First-principles data

| Crystal | Space group | Method | Remark | Magnetization M [μB per atom] |
|---|---|---|---|---|
| Cu1 Ga1 Mg2 Se4 | No. 82 | r2SCAN+rVV10 | - | 0.00 |
| scheelite-type AgTcO4 | No. 88 | HSE06 | - | 0.00 |
| I3 La4 Sb2 | No. 164 | r2SCAN+rVV10 | - | 0.00 |
| In2 S3 Se1 Zn1 | No. 1 | r²SCAN | - | 0.00 |
| C3 N6 Sm2 | No. 12 | optB86b-vdW | 4f moments left out | 0.00 |
| Ga2 Lu1 Pd1 | No. 63 | r²SCAN | - | 0.00 |
| Ga1 In1 Mg1 O4 | No. 160 | r²SCAN | - | 0.00 |
| Sb1 Sn5 Te4 | No. 166 | r2SCAN+rVV10 | - | 0.00 |
| YbCrO3 orthochromite | - | r2SCAN+U | - | 0.00 |
| Cu2 S1 Se3 Si1 Zn1 | No. 8 | r²SCAN | - | 0.00 |
| Ni1 Pt1 Si2 | No. 11 | r²SCAN | - | 0.00 |
| MgNiGe2O6 | C2/c | r2SCAN+U | - | 0.00 |
| Heusler ScPd2Al | No. 225 | r²SCAN | - | 0.00 |
| La2 O5 Zn2 | No. 62 | r2SCAN+rVV10 | - | 0.00 |
| Bi3 Cu1 La5 | No. 193 | r²SCAN | the magnetic order is undecided | 0.30 |
| Tm6Ni2Si | Immm | r²SCAN | 4f moments left out; the magnetic order is undecided | 0.02 |